- hydroxylated m-HfO2(-111) with 2.3 terminal and 2.3 bridging OH per nm², reaction O-H* + TiF4 → O-TiF3* + HF (first ligand exchange), 1.31 nm² surface cell: HSE06-D3(BJ)//r²SCAN+rVV10 computed gap of the thin slab with its surface states (before the step) 5.93 eV, highest occupied level of the slab (before the step, relative to vacuum) -7.76 eV, lowest unoccupied level of the slab (before the step, relative to vacuum) -1.83 eV, computed gap of the thin slab with its surface states (at the transition state) 4.81 eV, computed gap of the thin slab with its surface states (after the step, with any gaseous product gone) 5.31 eV, highest occupied level of the slab (after the step, with any gaseous product gone, relative to vacuum) -8.37 eV
- Si(100)-(2×1), with one Br on each dimer atom, one impact of a neutral 50 eV Ar atom, incident at 75° from the normal, on a line that passes 1.18 Å from Br 2.1 Å above the top and 0.66 Å from Br 2.1 Å above the top, slab at 0 K, depths below the host's highest atom, negative above it: r²SCAN molecular dynamics (remark: one trajectory, not a mean) distance from the projectile to its nearest atom (at 0.8 fs) 3.92 Å, distance from the projectile to its nearest atom (at 5 fs) 3.77 Å, distance from the projectile to its nearest atom (at 9.2 fs) 3.72 Å, distance from the projectile to its nearest atom (at 13.4 fs) 3.79 Å, distance from the projectile to its nearest atom (at 17.6 fs) 3.80 Å, distance from the projectile to its nearest atom (at 21.7 fs) 3.45 Å
- a shorted capacitor of wurtzite Al0.67Sc0.33N (0001) between Pt(111) electrodes, 8 cation planes thick, ordered alloy with zigzag chains of the rarer cation, fcc Pt strained to fit the film, abrupt single-domain model, with Sc in place of all the outermost cations at its top interface, polarized away from the top interface, at the interface that the polarization points away from: r²SCAN+rVV10 (remark: not checked against measurements) areal density of contacts from the film's N to the electrode's Pt 14.5 per nm², shortest length of contacts from the film's N to the electrode's Pt 2.06 Å, mean length of contacts from the film's N to the electrode's Pt 2.11 Å, areal density of contacts from the film's Sc to the electrode's Pt 36.2 per nm², shortest length of contacts from the film's Sc to the electrode's Pt 2.76 Å, mean length of contacts from the film's Sc to the electrode's Pt 3.25 Å
- ZrCl4 adsorbed on hydroxylated α-Al2O3(1-102), with 4.1 terminal OH and 4.1 bridging OH per nm², not dissociated, surface concentration 0.82E14 cm-2: r²SCAN+rVV10 (remark: a bond of the surface opens) deformation energy of the surface 2.78 eV, deformation energy of the adsorbate 3.24 eV, interaction energy of the deformed adsorbate and surface -9.45 eV, nonlocal dispersion term of the adsorption energy -0.70 eV, zero-point energy change on adsorption 0.05 eV, highest harmonic wavenumber of the adsorbate 416 cm-1
- otherwise bare GaAs(110), reaction H* + H* → H2(g) (recombinative desorption) at two bonded surface atoms (Ga-H and N-H), surface cell area 1.35 nm²: HSE06-D3(BJ)//r²SCAN+rVV10 (remark: not checked against measurements) reaction energy (to the separated products) 1.27 eV, reaction energy (to the adsorbed products, before desorption) 1.15 eV, desorption energy of the gaseous product 0.12 eV
- Ru2Al3 [I4/mmm], free-standing 0.44 nm thick (110) film, 2 atomic layers, 300 K, current along [1-10]: PBEsol on rescaled r²SCAN geometries (remark: not checked against measurements; functionals differ widely on its moments) ballistic conductance per width (Fermi level shifted by -0.2 eV) 6.12 G₀/nm, ballistic conductance per width (Fermi level shifted by -0.1 eV) 6.12 G₀/nm, ballistic conductance per width (Fermi level shifted by +0.1 eV) 5.09 G₀/nm, ballistic conductance per width (Fermi level shifted by +0.2 eV) 4.54 G₀/nm
- α-quartz SiO2(0001) with 9.7 geminal silanols per nm², reaction O-H* + WF6 → O-WF5* + HF (first ligand exchange), 1.44 nm² surface cell: HSE06-D3(BJ)//r²SCAN+rVV10 with a ωB97M-V cluster correction (remark: not checked against measurements) adsorption energy before reaction (negative if bound) -0.33 eV, reaction energy (from the separated reactants to the separated products) 0.26 eV, reaction energy (from the separated reactants to the adsorbed products, before desorption) 0.48 eV, desorption energy of the gaseous product -0.23 eV
- H transfer from H2O2* to hfac* to form Hhfac* and OOH* on the Cu(111) surface, Hhfac: hexafluoroacetylacetone (enol), hfac: hexafluoroacetylacetonate: r²SCAN+rVV10//rev-vdW-DF2 (remark: the same calculation in rev-vdW-DF2 missed its lab check; a lower minimum lies just before the saddle; the top lies below the separated reactants or products) activation barrier from the separately adsorbed reactants 0.07 eV